DFT results

## monoclinic As2O2Cl6 [P21/c]
r²SCAN+rVV10 results
electron mass (at 8° from the normal to the bc plane): 0.92 m_e
electron mass (along b): 1.3 m_e
electron mass (at 8° from c): 1.6 m_e

## SrCrSi4O10 [P4/ncc]
r²SCAN+U results
electron mass (in the ab plane): 0.68 m_e
electron mass (along c): 0.64 m_e

## tetragonal Rb2CuBrF6 [I4/mmm]
r²SCAN results
electron mass (in the ab plane): 0.82 m_e

## monoclinic KMo2S4 [P2]
r²SCAN results
electron mass (along a): 0.81 m_e
electron mass (along b): 1.1 m_e
electron mass (along c): 15 m_e

## KClO3 phase II [R3m]
r²SCAN results
electron mass (in the ab plane): 1.4 m_e
electron mass (along c): 1.1 m_e

## orthorhombic LiScUSe4 [Imma]
r²SCAN+rVV10 results
electron mass (along c): 3.8 m_e
electron mass (along b): 5.4 m_e
electron mass (along a): 7.2 m_e

## CsMn2Br6 [C2/m]
r²SCAN+U+rVV10 results
electron mass (along b): 1.3 m_e
electron mass (along a): 5.8 m_e
electron mass (normal to the ab plane): 21 m_e

## monoclinic LiAlF4 [P21/c]
r²SCAN results
electron mass (at 6° from c): 0.58 m_e
electron mass (along b): 0.62 m_e
electron mass (at 6° from the normal to the bc plane): 0.66 m_e